Simulation summary

Q: What does HSE06 hybrid DFT give for CdZnCe (No. 194)?
A: The D(E) averaged from about 0.2 eV below to about 0.2 eV above EF is 0.481 states/eV per atom, the spin polarisation in the vicinity of the Fermi level is 38.58 % and the highest spin magnetic moment among all atomic sites is 1.144 Bohr magnetons.

Task: estimate the r2SCAN meta-GGA result for TiBa2STe2Se (No. 71).
Answer: D(E) averaged from about 0.2 eV below to about 0.2 eV above EF 0.130 states/eV per atom

Q: What does DFT (PBEsol) give for Al3Fe2Ru (No. 123)?
A: The D(E) averaged from about 0.2 eV below to about 0.2 eV above EF is 0.944 states/eV per atom, the spin polarisation in the vicinity of the Fermi level is -51.26 % and the highest spin magnetic moment among all atomic sites is 0.774 Bohr magnetons.

Q: What does r2SCAN+rVV10 give for Au3Mg2Ba (No. 123) (remark: doubtful)?
A: The D(E) averaged from about 0.2 eV below to about 0.2 eV above EF is 0.399 states/eV per atom.

Q: What does DFT (PBEsol) give for Sr2Pd3CuBi4 (P-4m2) (-2.4% uniaxial strain along [100])?
A: The D(E) averaged from about 0.2 eV below to about 0.2 eV above EF is 0.445 states/eV per atom and the applied uniaxial stress (σ > 0 for tension) is -0.873 GPa.

Q: What does HSE06 hybrid DFT give for PbPt2SrGe (No. 129)?
A: The D(E) averaged from about 0.2 eV below to about 0.2 eV above EF is 0.387 states/eV per atom.

Q: What does HSE06 hybrid DFT give for SnNiPd2 (No. 123) (remark: doubtful: the average over energy may be far from the value at the Fermi level itself, and can even change the other way)?
A: The D(E) averaged from about 0.2 eV below to about 0.2 eV above EF is 0.339 states/eV per atom.

Task: estimate the rev-vdW-DF2 result for PdTa2S6 (No. 12) (+0.75% biaxial strain in the (001) plane).
Answer: D(E) averaged from about 0.2 eV below to about 0.2 eV above EF 0.117 states/eV per atom

Q: What does DFT (PBEsol) give for AlAg4Sc5 (No. 123)?
A: The D(E) averaged from about 0.2 eV below to about 0.2 eV above EF is 0.769 states/eV per atom.

Task: estimate the LAK result for Sr2Au3AlGe4 (P-4m2) (+0.8% uniaxial strain along [001]).
Answer: D(E) averaged from about 0.2 eV below to about 0.2 eV above EF 0.282 states/eV per atom

Q: What does HISS give for Au3Pt3Mn2 (No. 47)?
A: The D(E) averaged from about 0.2 eV below to about 0.2 eV above EF is 0.209 states/eV per atom, the spin polarisation in the vicinity of the Fermi level is 32.74 % and the highest spin magnetic moment among all atomic sites is 4.565 Bohr magnetons.

Task: estimate the WC result for NiTa7 (No. 229).
Answer: D(E) averaged from about 0.2 eV below to about 0.2 eV above EF 1.037 states/eV per atom

Q: What does r2SCAN meta-GGA give for VCrMnGe (F-43m) (remark: doubtful)?
A: The D(E) averaged from about 0.2 eV below to about 0.2 eV above EF is 0.521 states/eV per atom, the average Fermi velocity is 2.569 10⁵ m/s, the spin polarisation in the vicinity of the Fermi level is -99.71 % and the highest spin magnetic moment among all atomic sites is 1.847 Bohr magnetons.

Task: estimate the optB88-vdW result for Zr2VSb (P4/mmm) (on the lattice of Zr2NbSb).
Answer: D(E) averaged from about 0.2 eV below to about 0.2 eV above EF 0.858 states/eV per atom and average Fermi velocity 2.854 10⁵ m/s

Task: estimate the HSE06 hybrid DFT result for GaMgPt4Y2 (No. 164).
Answer: D(E) averaged from about 0.2 eV below to about 0.2 eV above EF 0.354 states/eV per atom

Q: What does r2SCAN meta-GGA give for Sn3NiRu2 (No. 65) (on the lattice of Fe2NiSn3)?
A: The D(E) averaged from about 0.2 eV below to about 0.2 eV above EF is 0.432 states/eV per atom, the Hill shear modulus is 74.65 GPa, the E_VRH is 196.0 GPa, the highest spin magnetic moment among all atomic sites is 0.756 Bohr magnetons, the ν_VRH is 0.313 and the longitudinal sound speed in the polycrystalline material is 5.388 km s⁻¹.